{"formula": "ZrPdIn5", "sg": "P4/mmm", "case": "neutral zirconium on the palladium site, supercell of 28 atoms", "xc": "MS-PBEl", "density of states within about 0.4 eV of the Fermi level [states/eV per atom]": 0.477}
{"formula": "Co2NiAl3", "sg": "P4/mmm", "case": "neutral aluminum vacancy (next to 4 Co and 4 Ni), supercell of 24 atoms", "xc": "DFT (PBEsol)", "density of states within about 0.4 eV of the Fermi level [states/eV per atom]": 0.506}
{"formula": "Hf4NbCN4", "sg": "R3m", "case": "neutral hafnium vacancy (site 2 of 4), supercell of 30 atoms", "xc": "DFT-LDA", "density of states within about 0.4 eV of the Fermi level [states/eV per atom]": 0.204}
{"formula": "UOS", "sg": "P4/nmm", "case": "Br substituting for S, 1 in 8", "xc": "optPBE-vdW", "remark": "doubtful", "density of states within about 0.4 eV of the Fermi level [states/eV per atom]": 1.643, "spin polarisation near the Fermi level [%]": 92.73}